Computed values

amorphous SiO2 with 4.1 OH per nm², reaction O-H* + Ta(NtBu)(NMe2)3 → O-Ta(NtBu)(NMe2)2* + HNMe2 (Ta(NtBu)(NMe2)3 = (tert-butylimido)tris(dimethylamido)tantalum), 1.45 nm² cell, gas at 10 Pa; transition-state theory on r2SCAN+rVV10 (remark: this method missed its lab check on sticking probabilities; a lower path may exist; one patch of a glass that a learned potential made; the saddle may be that of another motion; the slab has a lower form); log10 of the net rate per site in s⁻¹, ignoring competing reactions (150 °C) 4.1; log10 of the net rate per site in s⁻¹, ignoring competing reactions (250 °C) 4.1; log10 of the net rate per site in s⁻¹, ignoring competing reactions (350 °C) 4.0; log10 of the net rate per site in s⁻¹, ignoring competing reactions (450 °C) 3.4